Computed values

PBE run on In2As3Al3N8 [Pm] finished: electron band mass = 0.46 m_e
PBEsol run on InGa2Al3Sb6 [Pm] finished: electron band mass = 0.04 m_e
GLLB-SC run on potassium hexabromoselenate(IV) [Fm-3m], +1% equibiaxial strain in (001) finished: electron band mass = 0.38 m_e
PBE run on LaSc2LuO6 [R32] finished: electron band mass = 0.69 m_e